compound, space group, system, method, remark, result
HfPtSSe3, Cm, "isolated sheet, 4-layer-thick film", DFT-PBEsol, doubtful: the gap is so narrow that the bands may be inverted, mh* (harmonic average over directions) 0.422 mₑ
L12 Pd3Fe, Pm-3m, "(111) surface, 6.7 Å film", MEAM (force field), -, surface energy per unit area 1.8 J/m2